DFT results

compound & symmetry & method & remark & result \\
\hline
Tl2Te3O7 & P-1 & HSE06 hybrid DFT & - & calculated band gap 3.66 eV \\
MnOF & P41212 & HSE06 hybrid DFT & - & calculated band gap 2.13 eV \\
MgZrAu & P-62m & r2SCAN meta-GGA & - & interband ε2 (3 eV) 11; interband ε2 (5 eV) 5.4 \\
YScSn & I4/mmm & r2SCAN meta-GGA & metallic, and in good metals electrons carry most of the heat & bulk over shear modulus 1.61; longitudinal sound speed 4.86 km/s; transverse sound speed 2.83 km/s; mean sound speed 3.14 km/s; Debye temperature 313 K; minimum lattice thermal conductivity 0.66 W/(m K) \\
Mg2(OH)3Cl & Pnma & r2SCAN meta-GGA & - & hole mass (along a) 2.2 m_e; hole mass (along c) 21 m_e; hole mass (along b) 33 m_e \\
Ba2PaVO6 & Fm-3m & r2SCAN meta-GGA & - & mean Bader charge (Ba) 1.58 e; mean Bader charge (Pa) 2.83 e; mean Bader charge (V) 1.96 e; mean Bader charge (O) -1.32 e \\
Zr3NiPdPtAl3 & P-6 & r2SCAN meta-GGA & - & energy of formation -0.87 eV per atom \\
Ba2InGa4Al3 & P-4m2 & r2SCAN meta-GGA & - & energy of formation -0.43 eV per atom \\